Ga2(CN2)3 (R-3c) by HSE06 -> theoretical band gap 3.06 eV
GaTi15O32 (Cm) by r²SCAN+U -> cell volume per atom 11.5 Å³/atom